Calculated properties

Calculations on diffusion of the Si self-interstitial along the (112)[1-10] symmetric tilt grain boundary in C11b WSi2 with PBEsol (remark: not checked against measurements) yield a segregation energy referenced to the identical defect in bulk WSi2 (negative values favor segregation) of -4.51 eV.
Calculations on diffusion of the pair of substitutional Al and a vacancy on Si sites along the coincidence interface of tetragonal WSi2(110) with Ti-terminated TiN(111) (matched at 4:9 surface cells, rotated by 0.2°, TiN strained by 1.2% and 0.4%) with r2SCAN (remark: this method missed its lab check; an idealized interface) yield a segregation energy referenced to the identical defect in bulk WSi2 (negative values favor segregation) of -0.47 eV.